Calculated properties

r2SCAN+rVV10 gives an unsupported (0001) slab of corundum-type α-Ga2O3 (space group R-3c) containing 8 cation layers (indexed with a = 5.0 Å, b = 5.0 Å, c = 13.4 Å, no adsorbates) (remark: not checked against measurements) a tensile (+) or compressive (−) surface stress along the cell's 4.99 Å axis of -2.99 N/m, a surface stress component perpendicular to the 4.99 Å axis (positive in tension) of -2.98 N/m and a magnitude of the shear component of the surface stress along the 4.99 Å axis of 0.00 N/m.